DFT results

- ZrSiO4 (I4_1/amd), interstitial N diffusion, path: the lowest for long-range travel, charge -3: r²SCAN (remark: a rival form or path lies close; not checked against measurements) migration volume (positive if pressure raises the barrier) -4.9 Å³, strain derivative of the migration barrier for biaxial strain in the (001) plane (tensile positive) 129 meV/%, min. dE_m/dε over orientations (uniaxial stress ∥ [100], tensile ε > 0) 57 meV/%, (∂E_m/∂ε)_max over orientations, uniaxial stress along [100], tension positive 66 meV/%